compound; case; method; remark; result
Sb in place of one Nb atom 1.2 Å below the Si-terminated NbSi2(10-12) surface; Sb relaxes off the site; BEEF-vdW on rescaled rev-vdW-DF2 geometries; the same calculation in rev-vdW-DF2 missed its lab check on pure metals; ΔE for host + SbH3(g) → host with Sb in place of one Nb + 3/2 H2(g) + Nb(s) 0.56 eV
S_Rh in Rh(110) (site depth 4.0 Å); -; RPBE on rescaled rev-vdW-DF2 geometries; the same calculation in rev-vdW-DF2 missed its lab check on pure metals; "E_f(S_Rh) referenced to H2S(g) − H2(g) and solid Rh 1.30 eV; segregation energy relative to the equivalent site 5.2 Å below the surface (negative if this site is favored) -0.03 eV"
one Pt atom filling a single Ni vacancy 1.7 Å beneath the Ni/Si-terminated (111) facet of NiSi; axes b < a < c; r2SCAN+rVV10 on rescaled rev-vdW-DF2 geometries; the same calculation in rev-vdW-DF2 missed its lab check on pure metals; "substitution energy ΔE_sub (Pt source: solid Pt, Ni sink: bulk ferromagnetic Ni) -0.36 eV; segregation energy relative to the equivalent site 4.0 Å below the surface (negative if this site is favored) -0.10 eV"
single Ru_Sc defect 4.8 Å beneath the Sc-terminated ScSi(010) surface; axes c < a < b; RPBE on rescaled rev-vdW-DF2 geometries; "the same calculation in rev-vdW-DF2 missed its lab check on pure metals; run without spin, though it may be magnetic"; formation energy of substitutional Ru on the Sc site (referenced to the elemental solids) 1.66 eV